Computed values

Within r2SCAN ΔSCF on r2SCAN+rVV10 geometries, a Mo atom (bonded to 2 O and 2 Cl, and to Ge of the surface) of intact adsorbed MoO2Cl2 on clean p(2×2)-reconstructed Si0.5Ge0.5(100) surface with asymmetric dimers (adsorbed at an areal density of 0.82/nm²) (remark: not checked against measurements; one random arrangement of the alloy; at best metastable, as a reacted form is lower; less sure for a transition metal in a compound) is found to have an initial-state part of the Mo 3d5/2 shift (relative to Mo bonded to 2 O and 2 Cl in gaseous MoO2Cl2) of -0.42 eV.

Within r2SCAN ΔSCF on r2SCAN+rVV10 geometries, a Mo atom (bonded to 6 F, and to O of the surface) of intact adsorbed MoF6 on hydroxylated anatase TiO2(001) surface (4.7 terminal OH/nm²) (adsorbed at an areal density of 0.78/nm²) (remark: not checked against measurements; the real surface's full reconstruction is left out; at best metastable, as a reacted form is lower; less sure for a transition metal in a compound) is found to have an initial-state part of the Mo 3d5/2 shift (relative to Mo bonded to 6 F in gaseous MoF6) of -0.82 eV.